First-principles data

OH⁻-induced splitting of Ge(OGeH$_3$)$_2$(OH)-OGeH$_3$ (GeO$_2$ model cluster) at its Ge–O bond under aqueous conditions, 3 further explicit waters, etchant at 1 mol/L, associative path / LC-ωPBE-D3(BJ)/SMD//B3LYP-D4 (remark: this method missed its lab check) / Gibbs energy barrier at 25 °C (largest rise from the reactants or any minimum reached first) 46.1 kJ/mol / log10 of the Eyring rate per bond in s⁻¹ (25 °C, 1 mol/L of etchant) 4.7
the aqueous cleavage of the Si-N bond of Si(OH)F2-NHSiH3 (a cluster model of silicon nitride) by HF with H3PO4, 3 further explicit waters, etchant at 1 mol/L, its parts already together, an alternative to the lowest path found, associative path / PBE0-D3(BJ)/SMD//B3LYP-D4 (remark: this method missed its lab check; rough, as a constrained structure stands in for a saddle; ωB97M-V's Si-N barriers are far below those from measured etch rates) / Gibbs energy barrier at 25 °C (largest rise from the reactants or any minimum reached first) 42.2 kJ/mol
cleavage of the Si–O bond by NH$_3$ in water for the SiF$_3$-OSiH$_3$ cluster model of SiO$_2$, 3 further explicit waters, etchant at 1 mol/L, associative path / r2SCAN-D4/SMD//B3LYP-D4 (remark: this method missed its lab check; another of the molecules may react from a side branch more easily) / Gibbs energy barrier at 25 °C (largest rise from the reactants or any minimum reached first) 36.5 kJ/mol / log10 of the Eyring rate per bond in s⁻¹ (25 °C, 1 mol/L of etchant) 6.4
the aqueous oxidation of the Si-Si bond of SiHF-Si on an edge of a ten-atom cage cut from silicon and capped with H, as on a (100) face (a cluster model of silicon) by H2SO5, 3 further explicit waters, etchant at 1 mol/L, its parts already together, multistep oxidation / ωB97M-V/SMD//B3LYP-D4 (remark: this method missed its lab check) / Gibbs energy barrier at 25 °C (largest rise from the reactants or any minimum reached first) 91.3 kJ/mol / log10 of the Eyring rate per bond in s⁻¹ (25 °C, 1 mol/L of preassociated etchant) -3.2